First-principles data

the aqueous [Cu(NO₃)(H₂O)₃] complex (tetrahedral, singlet, ligand bound by 1 O; ligand, in any protonation state: nitrate) was studied in B3LYP-D4/C-PCM with no outer waters, where its bond length from Cu to the ligand's O equals 2.151 Å, its shortest bond length from Cu to water equals 2.111 Å and its longest bond length from Cu to water equals 2.151 Å. Within B3LYP-D4/C-PCM with no outer waters, [Cu(H₃SiO₄)(H₂O)₅]⁺(aq) (octahedral, doublet, ligand bound by 1 O, protonated at O ×3; ligand, in any protonation state: silicate) is found to have a bond length from Cu to the ligand's O of 1.913 Å, a shortest bond length from Cu to water of 2.031 Å and a longest bond length from Cu to water of 2.398 Å.